## ScNi₂Al [Fm-3m, No. 225], (110) surface plane, d_slab = 4.2 Å
PBEsol+DMFT results
calculated band gap: 0.00 eV

## Ba₂Au₄SiGeS₄Se₄ [P2, No. 3]
r2SCAN meta-GGA results
hole effective mass (harmonic mean over directions): 0.520 m_e
median optical transition energy E_med: 5.413 eV
energy relative to the composition-weighted average of BaAu₂GeS₂Se₂ and BaAu₂SiS₂Se₂ in their P21212 forms: 0.488 meV atom⁻¹